a-SiO2 with OH coverage of 4.1 nm⁻², surface O atom (bonded to Si, and to Al of the adsorbate; 0.5 Å below the adsorbate-free surface's top heavy atom; one of 2 alike) beside the adsorbed product of the step O-H* + O-AlMe(OiPr)* → (O)2Al(OiPr)* + CH4 (earlier: AlMe2(OiPr) monomer binds at O-H and loses Me as CH4), 0.69 nm⁻² coverage / HSE06 ΔSCF on r²SCAN+rVV10 geometries (remark: its lab check passed, but had no case like this; one small patch, and a learned potential made the glass; the surface is metastable, as it has a lower form; the product may have lower forms) / core-level O 1s binding energy (from the vacuum level of the adsorbate-free surface, calibrated to one measured line) 537.34 eV / core-level O 1s binding-energy shift (relative to the substrate's own line) -0.83 eV
a-InGaZnO4 at a low density of 5.24 g/cm³, O vacancy (charge +1; the missing O was bonded to 2 In, 1 Ga and 1 Zn; nearest metals Ga at 1.8 Å, Zn at 2.3 Å, In at 2.4 Å, In at 3.1 Å and Ga at 3.7 Å) / r²SCAN (remark: not checked against measurements; a learned potential made the glass; this form is never the stable one in HSE06) / standard deviation of the whole ESR pattern from In, Ga and H hyperfine splittings 84.4 mT / standard deviation of the whole ESR pattern from In, Ga and H hyperfine splittings (without the nucleus that adds most) 30.1 mT / participation ratio of the spin (as a share of a cell of about 170 atoms) 0.036